compound  case  method  remark  enthalpy at 298 K relative to the separated reactants [kJ/mol]
reactant complex of the gas-phase oxidative addition Cu(acac) + SiH2Cl2 → Cu(SiH2Cl)(acac)Cl  singlet; acac: acetylacetonate  ωB97M-V//ωB97X-D3(BJ)  not checked against measurements  -67.1
the reactant complex of the gas-phase insertion TaH3Cp2 + SiF2 → TaH2(SiHF2)Cp2  singlet  PBE0-D3(BJ)//ωB97X-D3(BJ)  not checked against measurements  -68.4
an intermediate of the gas-phase ligand exchange ScCp2Cl + Zn(C2H5)2 → Sc(C2H5)Cp2 + Zn(C2H5)Cl  singlet, with both the old and the new bonds, off the path  ωB97M-V//ωB97X-D3(BJ)  not checked against measurements  -74.8
reactant complex of the gas-phase protolysis Ti(CH3CH(CH3)O)4 + HCl → Ti(CH3CH(CH3)O)3Cl + CH3CH(CH3)OH  singlet  PBE0-D3(BJ)//ωB97X-D3(BJ)  not checked against measurements  -40.7
reactant complex of the gas-phase abstraction Ru(cymene)(chd) + OH → Ru(cyclo[CH2CHCHCHCHCH])(cymene) + H2O  doublet; chd: 1,3-cyclohexadiene, cymene: p-cymene  PBE0-D3(BJ)//ωB97X-D3(BJ)  not checked against measurements  -140.7
product complex of the gas-phase oxygen transfer Rh(MeCp) + N2O → RhO(MeCp) + N2  triplet  r2SCAN-D4//ωB97X-D3(BJ)  not checked against measurements  -284.5
reactant complex for gas-phase abstraction from TiI₄ by GeH₃ to give TiI₃ and GeH₃I  doublet  ωB97M-V//ωB97X-D3(BJ)  not checked against measurements  -6.4
reactant complex of the gas-phase abstraction Co(acac)2 + NH2 → Co(CH3C(O)CHC(CH2)O)(acac) + NH3  quintet; acac: acetylacetonate  ωB97M-V//ωB97X-D3(BJ)  not checked against measurements  -51.0
initial complex formed between Al(CH₃)F₂ and HF in the gas phase before protolytic cleavage to AlF₃ and CH₄  singlet  ωB97M-V//ωB97X-D3(BJ)  not checked against measurements  -54.2
the reactant complex of the gas-phase protolysis In(CH3)2Cl + HCl → In(CH3)Cl2 + CH4  singlet  r2SCAN-D4//ωB97X-D3(BJ)  not checked against measurements  -36.3
reactant-side complex (gas-phase oxidative addition, Pt(CH₃)₂(CO) + Cl₂ → Pt(CH₃)₂Cl₂(CO))  singlet  r2SCAN-D4//ωB97X-D3(BJ)  not checked against measurements  -51.4
the product complex of the gas-phase reaction Ru(dmpd)2 + Si(NH2)4 → Ru(dmpd)(NH2) + Si(NH2)3(CH(C(CH2)(CH3))2)  singlet; second reactant: a molecular model of an amino group; surface modeled: silicon nitride; dmpd: 2,4-dimethylpentadienyl  PW6B95-D3(BJ)//ωB97X-D3(BJ)  not checked against measurements  141.2